Q: What does PBEsol give for the (111) surface of Fe [Fm-3m] (15.7 Å film) (remark: doubtful)?
A: The work function is 5.3 eV.
As measured, Fe (bcc, Im-3m) has a work function of 4.81 eV (single crystal, (111) face, photoemission).

Task: estimate the PBE+D3(BJ) result for a 2D form of ZrSnSe4 [P2/m, #10] (2 layers).
Answer: work function 5.8 eV